We ran r2SCAN on a Z-phase CrNbN(111) slab (NbN termination above Cr) and found that its surface energy is 2.4 J/m².
We ran r2SCAN on the (10-1) surface of KBiP2S6 (space group P21) (ending in S over 2 S, from the bulk band edges) and found that its electron affinity is 3.6 eV.
When S(i) in olivine-type magnesium thioaluminate is calculated with r2SCAN with HSE06 band edges, the transition level above valence band (+2/+1) is 0.98 eV, the transition level below conduction band (+2/+1) is 3.08 eV, the transition level above valence band (+1/0) is 1.27 eV, the transition level below conduction band (+1/0) is 2.79 eV, the transition level above valence band (0/-2) is 3.06 eV and the transition level below conduction band (0/-2) is 1.00 eV.
We ran r2SCAN with HSE06 band edges on N(O) in Sr2Ca(BO3)2 (space group R-3m, no. 166) (remark: The perfect crystal gains by a distortion that a defect or a carrier set off in another calculation, so it is probably unstable at 0 K, and these numbers are for the undistorted form) and found that its unpaired electrons (charge +1) is 0.00, its unpaired electrons (charge 0) is 1 and its unpaired electrons (charge -1) is 0.00.